First-principles data

Task: estimate the DFT (r2SCAN) result for C solute at the 52.2° asymmetric (3 -4 0)/(2 -11 10) boundary, Σ75, in FCC Ir (lowest-lying configuration found, 3.61 solute atoms nm⁻²) (remark: not checked against measurements).
Answer: ΔE_seg averaged per solute atom, reference most stable site in bulk Ir (negative = bound) -1.93 eV